First-principles data

trigonal HgNiCoF$_{6}$ (P$\bar{3}$1c) | r2SCAN+U | calculated band gap 1.76 eV
monoclinic Tl$_{2}$BiScS$_{4}$ (P2/m) | HSE | calculated band gap 1.11 eV
trigonal Ce$_{2}$PCl$_{2}$ (P$\bar{3}$m1) | HSE | calculated band gap 0.00 eV
orthorhombic CuPtSbS$_{3}$ (P2$_{1}$2$_{1}$2$_{1}$) | r²SCAN | calculated band gap 0.75 eV